Simulation summary

When an isolated Au adatom on Au(111) biaxially compressed by 1.5% is calculated with r²SCAN+rVV10, the distance to the nearest Au atom (at the easiest hop's saddle) is 2.64 Å, the height above the clean surface's outermost atom (at the easiest hop's saddle) is 2.03 Å, the Bader charge (at the easiest hop's saddle) is -0.08 e and the magnitude of its Hirshfeld spin moment (at the easiest hop's saddle) is 0.00 μB.